Co$_{4}$In$_{3}$Ge (No. 47)
functional: rVV10
magnetization M: 0.25 Bohr magnetons per atom

SrCaAsBr (No. 160)
functional: PBEsol
m$_{h}$* (harmonic average over directions): 0.544 m_0
G$_{VRH}$: 19.02 GPa
E$_{VRH}$: 47.73 GPa
elastic modulus C$_{11}$: 65.25 GPa
elastic modulus C$_{12}$: 21.05 GPa

TiNbAl (No. 194)
functional: SCAN+rVV10
E$_{f}$: -0.37 eV/atom

YZrTaO6 (P42nm)
functional: r2SCAN+rVV10
theoretical minimum direct band gap: 3.912 eV